LAK on r2SCAN geometries run on InGaZnO4 quenched into the amorphous state at 270 K ps⁻¹, O atom (bonded to 1 Ga and 2 Zn at 1.77 to 1.91 Å), no defects, quench #5 (remark: such values missed their lab check; a learned potential made the glass) finished: ¹⁷O quadrupolar coupling constant C_Q = 3.64 MHz